DFT results

compound & space group & system & theory & result \\
\hline
BiNbSe4 & P2/m & - & PBE+D3(BJ) & volume per atom 24.8 Å^3/atom \\
monoclinic NbW$_3$Se$_4$Te$_4$ & Pm, monoclinic & applied [010]–[100] shear of +3% & r²SCAN+rVV10 & calculated energy gap 0.00 eV \\
hexagonal Ru$_2$SiO & P-6m2, hexagonal & - & MACE-MPA-0 (machine-learned potential) & lowest zone-center optical phonon frequency (negative if imaginary) -76.10 cm^-1 \\
Sc3In2N5 & C2/m & - & PBE & volume per atom 12.2 Å^3/atom \\